Simulation summary

Task: estimate the HSE06 result for Sn3Ge3Pb2 (R3m).
Answer: formation energy 0.15 eV/atom

Q: What does r²SCAN+D3(BJ) give for HfSeTe (P3m1) (+3.6% uniaxial strain along [11-20], other dimensions held)?
A: The lowest optical phonon at the zone centre (negative if imaginary) is 15.11 cm⁻¹.

Q: What does B1WC give for Cu₂SiS₃ (#36)?
A: The theoretical band gap is 2.40 eV.
Experiment gives Cu2SiS3 (phase not stated) a band gap of 2.56 eV.

Task: estimate the TASK result for SrIn₂PbCl₆ (#146).
Answer: theoretical smallest direct gap 4.787 eV